Computed values

crystal & case & functional & remark & result \\
\hline
non-crystalline In–Ga–Zn oxide with [In]:[Ga]:[Zn] = 1:1:4 & Ga atom (neighbours O at 1.86, 1.86 and 1.87 Å; H at 1.53 Å; nearest metal Zn at 2.88 Å; 1.53 Å from the defect) at interstitial H (charge -1; as H on metal; nearest metals Ga at 1.5 Å, Ga at 2.3 Å, Zn at 2.5 Å, Zn at 3.0 Å and Ga at 3.1 Å) & r2SCAN & not checked against measurements; a learned potential made the glass; usually not the lowest form at this charge; without the cell's charged background, about 0.2 eV higher per unit of positive charge; with the core hole its sign may differ & initial-state Ga 1s binding-energy shift (relative to its element's mean in the defect-free film) -0.23 eV; initial-state Ga 1s binding-energy shift (relative to the same atom without the defect) -0.57 eV \\
a-InGaZnO4 (low density, 4.75 g/cc) & Ga atom (neighbours O at 1.83, 1.86, 1.89 and 1.91 Å; nearest metal In at 3.10 Å; 3.9 Å from the defect) at an O vacancy (charge +2; the missing O was bonded to 2 In and 1 Ga; nearest metals Ga at 2.0 Å, In at 2.4 Å, Zn at 2.8 Å, Ga at 2.8 Å and In at 2.8 Å) & r2SCAN & not checked against measurements; a learned potential made the glass; includes a lasting rearrangement of the glass; without the cell's charged background, about 0.2 eV higher per unit of positive charge; with the core hole its sign may differ & initial-state Ga 1s binding-energy shift (relative to its element's mean in the defect-free film) 0.21 eV; initial-state Ga 1s binding-energy shift (relative to the same atom without the defect) 0.91 eV \\
non-crystalline In–Ga–Zn oxide with [In]:[Ga]:[Zn] = 4:2:3 & Ga atom (bonded to 4 O; 2.77 Å from the defect) at an O vacancy holding two H (charge +2; as one H on metal and a hydroxyl; the missing O was bonded to 3 In; nearest metals In at 2.0 Å, In at 2.2 Å, In at 2.2 Å, Ga at 3.0 Å and Zn at 3.1 Å) & r2SCAN & not checked against measurements; a learned potential made the glass; without the cell's charged background, about 0.2 eV higher per unit of positive charge; with the core hole its sign may differ & initial-state Ga 1s binding-energy shift (relative to its element's mean in the defect-free film) -0.07 eV; initial-state Ga 1s binding-energy shift (relative to the same atom without the defect) 0.46 eV \\
non-crystalline In–Ga–Zn oxide with [In]:[Ga]:[Zn] = 1:3:2 & Ga atom (bonded to 5 O; 2.60 Å from the defect) at an O vacancy (charge +2; the missing O was bonded to 1 In, 1 Ga and 1 Zn; nearest metals Zn at 1.7 Å, Ga at 2.0 Å, In at 2.3 Å, Ga at 2.6 Å and Ga at 2.8 Å) & r2SCAN & not checked against measurements; a learned potential made the glass; without the cell's charged background, about 0.2 eV higher per unit of positive charge; with the core hole its sign may differ & initial-state Ga 1s binding-energy shift (relative to its element's mean in the defect-free film) 0.09 eV; initial-state Ga 1s binding-energy shift (relative to the same atom without the defect) 0.06 eV \\
amorphous Ga2O3 & Ga atom (bonded to 4 O; 3.40 Å from the defect) at an O vacancy (charge +2; the missing O was bonded to 3 Ga; nearest metals Ga at 2.1 Å, Ga at 2.1 Å, Ga at 2.3 Å, Ga at 2.7 Å and Ga at 3.1 Å) & r2SCAN & not checked against measurements; a learned potential made the glass; without the cell's charged background, about 0.2 eV higher per unit of positive charge; with the core hole its sign may differ & initial-state Ga 1s binding-energy shift (relative to its element's mean in the defect-free film) 0.25 eV; initial-state Ga 1s binding-energy shift (relative to the same atom without the defect) 0.33 eV \\
non-crystalline In–Ga–Zn oxide with [In]:[Ga]:[Zn] = 3:1:1 & Ga atom (neighbours O at 1.84, 1.87, 1.87, 1.98 and 2.20 Å; nearest metal Ga at 2.96 Å), quenched sample no. 2, free of defects & r2SCAN & not checked against measurements; a learned potential made the glass & initial-state Ga 1s binding-energy shift (relative to its element's mean in the defect-free film) 0.12 eV \\
amorphous GaZnO_x (Ga/Zn = 5/1) & Ga atom (neighbours O at 1.81, 1.82 and 1.84 Å; H at 1.56 Å; nearest metal Ga at 2.81 Å; 1.56 Å from the defect) at an O vacancy holding two H (charge +2; as one H on metal and a hydroxyl; the missing O was bonded to 3 Ga; nearest metals Ga at 1.8 Å, Ga at 1.9 Å, Ga at 2.2 Å, Ga at 3.4 Å and Ga at 3.7 Å) & r2SCAN & not checked against measurements; a learned potential made the glass; without the cell's charged background, about 0.2 eV higher per unit of positive charge; with the core hole its sign may differ & initial-state Ga 1s binding-energy shift (relative to its element's mean in the defect-free film) 0.63 eV; initial-state Ga 1s binding-energy shift (relative to the same atom without the defect) 0.64 eV \\
amorphous GaZnO_x (Ga/Zn = 1/1) & Ga atom (bonded to 4 O; 3.28 Å from the defect) at an O vacancy (charge 0; the missing O was bonded to 2 Ga and 1 Zn; nearest metals Ga at 1.4 Å, Zn at 1.8 Å, Ga at 2.1 Å, Ga at 3.3 Å and Zn at 3.3 Å) & r2SCAN & not checked against measurements; a learned potential made the glass; with the core hole its sign may differ & initial-state Ga 1s binding-energy shift (relative to its element's mean in the defect-free film) 0.07 eV; initial-state Ga 1s binding-energy shift (relative to the same atom without the defect) -0.11 eV \\